Within r2SCAN+U, Ti4CO5 in C2/m is found to have a Ti-3d N(E_F) per eV per Ti atom of 0.68, a C-2p N(E_F) per eV per C atom of 0.040 and an O-2p N(E_F) per eV per O atom of 0.064.

ordered Hf0.5Ti0.5Te2 in P2/m was studied in r2SCAN+rVV10, where its E_form equals -0.89 eV/atom.

Within DFT (r2SCAN), CrAsS in Pca21 is found to have an occupation n_3d per Cr atom of 4.8, a centroid of the occupied Cr 3d PDOS (E_VBM = 0) of -1.84 eV, an occupation n_4s per As atom of 1.7, a centroid of the occupied As 4s PDOS (E_VBM = 0) of -10.19 eV, an occupation n_4p per As atom of 3.5 and a centroid of the occupied As 4p PDOS (E_VBM = 0) of -2.57 eV.

Within DFT (r2SCAN), La2Ni4Ga3Sn in P-4m2 is found to have an occupation n_4s per Ga atom of 1.2, a mean energy of the filled gallium 4s states measured from the Fermi level of -6.60 eV, an occupation n_4p per Ga atom of 2.3, a mean energy of the filled gallium 4p states measured from the Fermi level of -2.68 eV, an occupation n_5s per Sn atom of 1.3 and a mean energy of the filled tin 5s states measured from the Fermi level of -7.75 eV.

PtPSe4 in C2/m was studied in r2SCAN+rVV10, where its resistivity–mean free path product along the worst axis equals 64.0 ×10⁻¹⁶ Ω m².

Within r2SCAN+rVV10, KCaTbBr6 in P-31c is found to have an E_form of -2.17 eV/atom.

Within r2SCAN+rVV10, antimony-121 Mössbauer spectra of Ag4Sb3Te8 in C2/m is found to have a site-averaged isomer shift δ_IS (rel. to InSb) of -4.60 mm/s.

TiMo3B4 in Amm2 was studied in DFT (r2SCAN), where its resistivity–mean free path product along the worst axis equals 10.2 ×10⁻¹⁶ Ω m².

Na3In3HfS8 in R-3m was studied in DFT (r2SCAN), where its electron effective mass in the ab plane equals 0.40 mₑ and its c-axis electron effective mass equals 2.2 mₑ.

Within GW (G₀W₀@r2SCAN), InAlTe3 in Cc is found to have a calculated E_g of 1.91 eV.

Within DFT (r2SCAN), Sr5Ag4Zn in P4/mmm is found to have a volume-specific absorption cross-section σ_abs/V of a small sphere in H₂O (400–700 nm) of 34 μm²/μm³ and a volume-specific absorption cross-section σ_abs/V of a small sphere in H₂O (700–1350 nm) of 13 μm²/μm³.

Np2ZrS6 in C2/m was studied in r2SCAN+rVV10, where its ⟨V_Bader⟩(Np) equals 18.8 Å³, its ⟨V_Bader⟩(Zr) equals 12.8 Å³ and its ⟨V_Bader⟩(S) equals 27.3 Å³.

Zr4SiTe2 in I4/mcm was studied in DFT (r2SCAN), where its Re ε_r at 633 nm wavelength equals 1.1 and its dielectric loss factor ε″ at 633 nm wavelength equals 19.

Hf4Co3Rh in R-3m was studied in DFT (r2SCAN), where its cell volume per atom equals 16.3 A^3/atom.

Within r2SCAN+U, TiGeMoO6 in P-31c is found to have a d_NN(Ge–O) of 1.89 Å, a d_NN(Ti–O) of 1.96 Å and a d_NN(Mo–O) of 2.06 Å.

Within DFT (r2SCAN), Ni8GaAs2 in C2/m is found to have a hyperbolic window width of 0.00 eV and an average interband contribution to Im(ε) in the 800–2500 nm range of 41.